First-principles data

* Co4Ni [Immm], -0.8% biaxial strain in the (100) plane: DFT (PBEsol) V/N 10 Å^3/atom
* intermetallic TaNb$_{2}$Ni$_{2}$Al$_{7}$ [Cm]: vdW-DF3-opt1 V/N 15 Å^3/atom
* SiN [Pnnm]: DFT (r2SCAN) bulk modulus 169 GPa
* TaGe (tantalum germanide) [P6$_{3}$/mmc]: DFT (PBEsol) V/N 21 Å^3/atom
* C$_{5}$H$_{6}$N$_{2}$O$_{5}$ [P$\bar{1}$], at 1 GPa: HSE06+D3(BJ) calculated bandgap energy 3.6 eV
* PbSiGe2 [Pmm2], on the lattice of SnSiGe2: TASK N(E) within ~0.2 eV of E$_{F}$ 0.017 states/eV per atom
* Hf4BP3 [Pm-3m], at 3 GPa: HSE12s N(E) within ~0.2 eV of E$_{F}$ 0.232 states/eV per atom
* TaNbMo2 [Pmmm], -2% biaxial strain in the (010) plane: SOGGA V/N 16 Å^3/atom
* intermetallic Y$_{2}$ScNi$_{9}$ [R$\bar{3}$m], at 1.5 GPa: DFT (PBEsol) lattice parameter a 4.812 angstrom, c lattice constant 23.95 angstrom, density 7.789 g/cm3, average nearest-neighbour interatomic distance 2.487 angstrom, shortest center-to-vertex distance in the Ni coordination polyhedron 2.383 angstrom, maximum distance from Ni to its first-shell neighbors 3.092 angstrom
* Fe$_{6}$In$_{2}$SnSb (iron indium tin antimonide) [P$\bar{6}$m2], spins ferromagnetic: optB88-vdW N(E) within ~0.4 eV of E$_{F}$ 0.945 states/eV per atom, spin polarization near the Fermi level -50.47 %, largest local magnetic moment (spin contribution) 2.538 Bohr magnetons
* intermetallic Sc$_{2}$IrCu [Fm$\bar{3}$m]: hybrid DFT (HSE06) calculated bandgap energy 0.0 eV
* intermetallic CoCu [Pm$\bar{3}$m]: DFT-LDA V/N 11 Å^3/atom
* GaAsO$_{3}$ [R3m]: DFT-LDA enthalpy of formation -1.7 eV atom⁻¹
* C$_{4}$H$_{4}$TlI$_{3}$N$_{2}$ [P$\bar{1}$]: PET-MAD-S 1.6+D3(BJ) (machine-learned potential) bulk modulus 8 GPa
* intermetallic Mn$_{4}$Co$_{8}$ZnIn$_{3}$ [Pm$\bar{3}$m]: PBEsol+DMFT largest lasting magnetic moment of any d shell in the paramagnetic regime 3.544 Bohr magnetons, largest instantaneous d-shell magnetic moment 3.695 Bohr magnetons
* ScInGe (scandium indium germanide) [Cmcm]: hybrid DFT (HSE06) min. optical phonon freq. at Γ (imag. as negative) 47.28 cm⁻¹